{"formula": "La₂NBr₂F", "sg": "Ibam", "case": "Br on the F site, in the growth that favours it most", "xc": "r2SCAN with HSE06 band edges", "formation energy ΔE_f with the Fermi level at the center of the bandgap [eV]": 1.48}